CsHoS2 (#194) | r²SCAN+rVV10 | mass density 5.33 g cm⁻³
LiCaMgGa (#216) | PBEsol | mass density 2.89 g cm⁻³ | DOS at the Fermi level 0.20 per eV per atom
Tm3ScTe6 (#12) | r2SCAN | mass density 6.64 g cm⁻³ | energy above the lowest-energy combination of other phases 3 meV atom⁻¹
Pt2BeSi (Fm-3m) | r2SCAN | mass density 13.86 g cm⁻³ | energy of cohesion 5.42 eV atom⁻¹ | DOS at the Fermi level 0.406 per eV per atom